Simulation summary

| crystal | space group | case | functional | remark | result |
|---|---|---|---|---|---|
| Hf₃Sr₂O₈ | C2/m, no. 12 | V_Sr defect | r²SCAN with HSE06 band edges | - | ZPL energy for electron capture by the -1 charge state 4.28 eV; lattice reorganization energy λ (e⁻ capture, initial q = -1) 1.47 eV; average phonon energy for electron capture in charge state -1 50 meV; lower bound on the Huang–Rhys factor S for electron capture in charge state -1 29.2; classical barrier for nonradiative electron capture in the -1 charge state 1.34 eV; luminescence band maximum for radiative capture of an electron by the defect with charge -1 2.81 eV |
| TaAlO₄ | C2/m, no. 12 | V_O defect, site 4i at 0.14 0 0.03 | r²SCAN with HSE06 band edges | further charges may be stable | E_ZPL (hole capture, initial charge +1) 3.87 eV; relaxation energy E_rel (hole capture, initial charge +1) 1.67 eV; mean phonon energy ħω for hole capture at q = +1 53 meV; lower limit of the Huang-Rhys parameter for hole capture at q = +1 31.7; classical hole capture barrier (q = +1) 0.72 eV; emission peak energy for radiative hole capture in charge state +1 2.20 eV |